BiPbSbTe (R3m, no. 160), temperature: 300, bands: hse06, doping: 19 by Boltzmann transport at a constant relaxation time (r2SCAN's bands fitted to HSE06's, with spin-orbit coupling) -> S (ne = 10¹⁹ cm⁻³, T = 300 K, constant τ) -79 uV/K, conductivity mass of electrons (n = 10¹⁹ cm⁻³, T = 300 K) 0.11 m0, Nv*K* (n-type, 10¹⁹ cm⁻³, 300 K) 10.9, maximum n-type power factor at room temperature (τ = 10 fs) 13.1 μW/(cm K²), n-type PF_max (best axis, 300 K, τ = 10 fs) 15.6 μW/(cm K²), thermoelectric power factor (PF) anisotropy ratio, best/worst axis, with electron doping optimized for the best axis (T = 300 K) 2.0
Ag₂GeTe₄Zn (I4̄, no. 82), temperature: 300, bands: hse06, doping: 19 by Boltzmann transport at a constant relaxation time (r2SCAN's bands fitted to HSE06's, with spin-orbit coupling) -> S (ne = 10¹⁹ cm⁻³, T = 300 K, constant τ) -224 uV/K, conductivity mass of electrons (n = 10¹⁹ cm⁻³, T = 300 K) 0.30 m0, Nv*K* (n-type, 10¹⁹ cm⁻³, 300 K) 2.5, maximum n-type power factor at room temperature (τ = 10 fs) 5.7 μW/(cm K²), n-type PF_max (best axis, 300 K, τ = 10 fs) 6.3 μW/(cm K²), thermoelectric power factor (PF) anisotropy ratio, best/worst axis, with electron doping optimized for the best axis (T = 300 K) 1.4